Simulation summary

Formula  Case  Functional  Remark  Result
amorphous In-Ga-Zn oxide (In:Ga:Zn = 5:1:6)  Zn atom (bonded to 5 O and 1 H; to 5 O without the defect; 1.86 Å from the defect) at interstitial H (charge -1; as H on metal; nearest metals Zn at 1.6 Å, Zn at 1.9 Å, In at 2.0 Å, Zn at 2.2 Å and In at 3.4 Å)  r2SCAN  not checked against measurements; a learned potential made the glass; usually not the lowest form at this charge; without the cell's charged background, about 0.2 eV higher per unit of positive charge; with the core hole its sign may differ  initial-state chemical shift of the Zn 1s binding energy from its mean in the defect-free film 0.16 eV; initial-state chemical shift of the Zn 1s XPS binding energy from the same atom's defect-free value 0.02 eV
amorphous oxide with a metal composition of In:Ga:Zn = 1:3:6  Zn atom (bonded to 4 O; 3.96 Å from the defect) at interstitial H (charge -1; as H on metal; nearest metals Zn at 1.6 Å, Zn at 1.8 Å, Ga at 2.5 Å, Zn at 3.1 Å and Zn at 3.3 Å)  r2SCAN  not checked against measurements; a learned potential made the glass; usually not the lowest form at this charge; without the cell's charged background, about 0.2 eV higher per unit of positive charge; with the core hole its sign may differ  initial-state chemical shift of the Zn 1s binding energy from its mean in the defect-free film -0.13 eV; initial-state chemical shift of the Zn 1s XPS binding energy from the same atom's defect-free value -0.01 eV
amorphous ternary oxide containing indium and zinc in a mole ratio of 1 to 5  Zn atom (bonded to 4 O; 2.59 Å from the defect) at interstitial H (charge -1; as a hydroxyl; nearest metals Zn at 2.4 Å, Zn at 2.4 Å, Zn at 2.6 Å, Zn at 2.8 Å and In at 2.9 Å)  r2SCAN  not checked against measurements; a learned potential made the glass; it may ionize in a larger cell; metals trap two of the electrons, and in HSE06 such forms are almost never as stable as charge +1; without the cell's charged background, about 0.2 eV higher per unit of positive charge; with the core hole its sign may differ  initial-state chemical shift of the Zn 1s binding energy from its mean in the defect-free film 0.44 eV; initial-state chemical shift of the Zn 1s XPS binding energy from the same atom's defect-free value 0.43 eV
amorphous Ga-Zn oxide (Ga:Zn = 5:1)  Zn atom (bonded to 4 O; 3.19 Å from the defect) at an O vacancy (charge +2; the missing O was bonded to 3 Ga; nearest metals Ga at 2.0 Å, Ga at 2.1 Å, Ga at 2.7 Å, Ga at 2.7 Å and Zn at 3.2 Å)  r2SCAN  not checked against measurements; a learned potential made the glass; without the cell's charged background, about 0.2 eV higher per unit of positive charge; with the core hole its sign may differ  initial-state chemical shift of the Zn 1s binding energy from its mean in the defect-free film 0.45 eV; initial-state chemical shift of the Zn 1s XPS binding energy from the same atom's defect-free value 0.05 eV
amorphous ternary oxide containing gallium and zinc in a mole ratio of 1 to 2  Zn atom (bonded to 4 O; 3.78 Å from the defect) at an O vacancy holding one H (charge +1; as H on metal; the missing O was bonded to 1 Ga and 3 Zn; nearest metals Ga at 1.8 Å, Zn at 2.0 Å, Zn at 2.3 Å, Zn at 3.1 Å and Ga at 3.4 Å)  r2SCAN  not checked against measurements; a learned potential made the glass; includes a lasting rearrangement of the glass; without the cell's charged background, about 0.2 eV higher per unit of positive charge; with the core hole its sign may differ  initial-state chemical shift of the Zn 1s binding energy from its mean in the defect-free film -0.21 eV; initial-state chemical shift of the Zn 1s XPS binding energy from the same atom's defect-free value -0.26 eV
amorphous oxide with a metal composition of In:Ga:Zn = 1:1:2  Zn atom (bonded to 4 O; 3.49 Å from the defect) at an O vacancy holding one H (charge +1; as H on metal; the missing O was bonded to 2 In and 2 Zn; nearest metals Zn at 1.7 Å, In at 2.2 Å, In at 2.5 Å, Zn at 2.7 Å and Ga at 3.2 Å)  r2SCAN  not checked against measurements; a learned potential made the glass; without the cell's charged background, about 0.2 eV higher per unit of positive charge; with the core hole its sign may differ  initial-state chemical shift of the Zn 1s binding energy from its mean in the defect-free film -0.47 eV; initial-state chemical shift of the Zn 1s XPS binding energy from the same atom's defect-free value 0.08 eV
amorphous ternary oxide containing gallium and zinc in a mole ratio of 1 to 5  Zn atom (bonded to 4 O; 3.92 Å from the defect) at interstitial H (charge +1; as a hydroxyl; nearest metals Zn at 2.4 Å, Zn at 2.4 Å, Zn at 2.5 Å, Zn at 2.6 Å and Zn at 2.8 Å)  r2SCAN  not checked against measurements; a learned potential made the glass; includes a lasting rearrangement of the glass; without the cell's charged background, about 0.2 eV higher per unit of positive charge; with the core hole its sign may differ  initial-state chemical shift of the Zn 1s binding energy from its mean in the defect-free film -0.04 eV; initial-state chemical shift of the Zn 1s XPS binding energy from the same atom's defect-free value -0.17 eV
amorphous ternary oxide containing indium and zinc in a mole ratio of 1 to 3  Zn atom (neighbours O at 1.96, 1.96, 1.97 and 2.04 Å; nearest metal Zn at 3.00 Å), defect-free, quenched sample 6  r2SCAN  not checked against measurements; a learned potential made the glass  initial-state chemical shift of the Zn 1s binding energy from its mean in the defect-free film -0.23 eV
amorphous ternary oxide containing indium and zinc in a mole ratio of 1 to 1  Zn atom (bonded to 4 O; 2.97 Å from the defect) at an O vacancy with one H 4.6 Å away (charge -1; as H on metal; the missing O was bonded to 3 In and 1 Zn; the metals nearest to the vacant site are In at 1.7 Å, In at 2.3 Å, In at 2.5 Å, In at 2.5 Å and Zn at 3.5 Å)  r2SCAN  not checked against measurements; a learned potential made the glass; it may ionize in a larger cell; metals trap two of the electrons, and in HSE06 such forms are almost never as stable as charge +1; without the cell's charged background, about 0.2 eV higher per unit of positive charge; with the core hole its sign may differ  initial-state chemical shift of the Zn 1s binding energy from its mean in the defect-free film -0.20 eV; initial-state chemical shift of the Zn 1s XPS binding energy from the same atom's defect-free value 0.07 eV
amorphous In-Zn oxide (In:Zn = 1:2)  Zn atom (neighbours O at 1.95, 2.03, 2.03 and 2.09 Å; nearest metal Zn at 2.86 Å; 3.27 Å from the defect) at an O vacancy (charge +2; the missing O was bonded to 1 In and 3 Zn; nearest metals Zn at 1.6 Å, Zn at 2.2 Å, Zn at 2.2 Å, In at 3.2 Å and In at 3.3 Å)  r2SCAN  not checked against measurements; a learned potential made the glass; includes a lasting rearrangement of the glass; without the cell's charged background, about 0.2 eV higher per unit of positive charge; with the core hole its sign may differ  initial-state chemical shift of the Zn 1s binding energy from its mean in the defect-free film 0.33 eV; initial-state chemical shift of the Zn 1s XPS binding energy from the same atom's defect-free value 0.18 eV
amorphous Ga-Zn oxide (Ga:Zn = 1:1)  Zn atom (bonded to 4 O; 3.84 Å from the defect) at an O vacancy with one H 2.2 Å away (charge -1; as H on metal; the missing O was bonded to 1 Ga and 3 Zn; the metals nearest to the vacant site are Zn at 1.5 Å, Zn at 1.9 Å, Zn at 2.1 Å, Ga at 2.3 Å and Ga at 3.4 Å)  r2SCAN  not checked against measurements; a learned potential made the glass; the structure isn't a minimum in HSE06; metals trap two of the electrons; without the cell's charged background, about 0.2 eV higher per unit of positive charge; with the core hole its sign may differ  initial-state chemical shift of the Zn 1s binding energy from its mean in the defect-free film 0.16 eV; initial-state chemical shift of the Zn 1s XPS binding energy from the same atom's defect-free value -0.03 eV
amorphous oxide with a metal composition of In:Ga:Zn = 3:2:1  Zn atom (bonded to 5 O; 3.45 Å from the defect) at interstitial H (charge -1; as H on metal; nearest metals Ga at 1.7 Å, Ga at 1.9 Å, Ga at 2.8 Å, Ga at 2.9 Å and In at 3.3 Å)  r2SCAN  not checked against measurements; a learned potential made the glass; usually not the lowest form at this charge; without the cell's charged background, about 0.2 eV higher per unit of positive charge; with the core hole its sign may differ  initial-state chemical shift of the Zn 1s binding energy from its mean in the defect-free film -0.20 eV; initial-state chemical shift of the Zn 1s XPS binding energy from the same atom's defect-free value -0.03 eV
amorphous oxide with a metal composition of In:Ga:Zn = 2:1:1  Zn atom (bonded to 4 O; 3.31 Å from the defect) at an O vacancy (charge +2; the missing O was bonded to 1 In, 2 Ga and 1 Zn; nearest metals Ga at 2.1 Å, Ga at 2.3 Å, In at 2.7 Å, Ga at 3.0 Å and Zn at 3.0 Å)  r2SCAN  not checked against measurements; a learned potential made the glass; includes a lasting rearrangement of the glass; without the cell's charged background, about 0.2 eV higher per unit of positive charge; with the core hole its sign may differ  initial-state chemical shift of the Zn 1s binding energy from its mean in the defect-free film -0.40 eV; initial-state chemical shift of the Zn 1s XPS binding energy from the same atom's defect-free value 0.06 eV
amorphous In-Ga-Zn oxide (In:Ga:Zn = 2:3:1)  Zn atom (neighbours O at 2.01, 2.10, 2.11, 2.14 and 2.19 Å; nearest metal Zn at 3.01 Å), defect-free, quenched sample 3  r2SCAN  not checked against measurements; a learned potential made the glass  initial-state chemical shift of the Zn 1s binding energy from its mean in the defect-free film 0.05 eV
amorphous In-Ga-Zn oxide (In:Ga:Zn = 2:1:2)  Zn atom (bonded to 4 O; 2.41 Å from the defect) at an O vacancy holding one H (charge +1; as H on metal; the missing O was bonded to 1 In, 1 Ga and 1 Zn; nearest metals Ga at 1.7 Å, In at 2.3 Å, Zn at 2.4 Å, In at 3.3 Å and Zn at 3.3 Å)  r2SCAN  not checked against measurements; a learned potential made the glass; without the cell's charged background, about 0.2 eV higher per unit of positive charge; with the core hole its sign may differ  initial-state chemical shift of the Zn 1s binding energy from its mean in the defect-free film -0.15 eV; initial-state chemical shift of the Zn 1s XPS binding energy from the same atom's defect-free value -0.03 eV